Calculated properties

## Li3RaHg2 (P6/mmm)
r²SCAN, for the best-conducting or the mean polarisation results
lowest plasmon energy (best-conducting or mean polarization): 4.39 eV

## Ta3Ir3ZnSb2 (Imm2)
DFT (r2SCAN) results
volumetric mass density: 13.74 g cm⁻³
ΔE vs. competing phases: 1 meV atom⁻¹
cohesive energy of the solid: 6.30 eV/atom

## AsLiO2 (No. 4)
DFT (r2SCAN) results
optical permittivity ε_opt: 3.22
lowest Γ-point optical vibrational wavenumber: 111 cm^-1
highest optical phonon frequency for q → 0 including the nonanalytic term: 884 cm^-1

## AlO4Sb (No. 18)
hybrid DFT (HSE06) results
computed E_gap: 4.08 eV